Within LAK on r2SCAN geometries, an In atom (bonded to 5 O; 3.66 Å from the defect) at interstitial H (charge -1; as a hydroxyl; nearest metals Zn at 2.4 Å, In at 2.7 Å, In at 2.8 Å, Zn at 2.9 Å and In at 2.9 Å) in low-density a-InGaZnO₄ model with ρ = 4.75 g·cm⁻³ (remark: such values missed their lab check, which had only other elements; a learned potential made the glass; metals trap two of the electrons, and in HSE06 such forms are almost never as stable as charge +1; includes a lasting rearrangement of the glass) is found to have a ¹¹⁵In quadrupolar coupling constant C_Q of 217 MHz.